First-principles data

[r2SCAN ΔSCF] amorphous Ga-Zn oxide (Ga:Zn = 5:1), Ga atom (with a share of the trapped electrons; neighbours O at 1.90, 1.96 and 1.99 Å; nearest metal Zn at 2.60 Å; 1.54 Å from the defect) at an O vacancy (charge 0; the missing O was bonded to 1 Ga and 2 Zn; nearest metals Ga at 1.5 Å, Zn at 1.6 Å, Zn at 2.5 Å, Ga at 3.2 Å and Ga at 3.5 Å) (remark: not checked against measurements; a learned potential made the glass): Ga 2p XPS binding energy shift vs. the mean over Ga atoms in the defect-free film = -0.63 eV